According to r2SCAN meta-GGA, orthorhombic BaUO4 (barium uranate) (No. 57) has a lattice thermal conductivity along a at 300 K by the Boltzmann equation in r2SCAN of 2.00 W/(m K), a lattice thermal conductivity along b at 300 K by the Boltzmann equation in r2SCAN of 3.16 W/(m K), a lattice thermal conductivity along c at 300 K by the Boltzmann equation in r2SCAN of 3.17 W/(m K), a free path beyond which half of the heat is carried at 300 K by the Boltzmann equation in r2SCAN of 10.9 nm, a mean lattice thermal conductivity with one isotope of each element at 300 K by the Boltzmann equation in r2SCAN of 2.80 W/(m K) and a share of the heat-carrying phonons' scattering that is by four-phonon collisions at 300 K by the Boltzmann equation in r2SCAN of 10.3 %.
At the r2SCAN, of the electrons alone, at long wavelengths level, orthorhombic Au2 Ba1 Se4 Si1 (No. 20) shows a birefringence of 0.323 and a refractive index of 2.652.